| Formula | System | Theory | Remark | Minimum segregation energy over all sites, relative to a substitutional site in bulk Ru (negative if bound) [eV] |
|---|---|---|---|---|
| Al at the (10-11)[1-210] symmetric tilt grain boundary in hcp Ru | one solute atom per 0.66 nm² | r2SCAN | this method missed its lab check | -0.51 |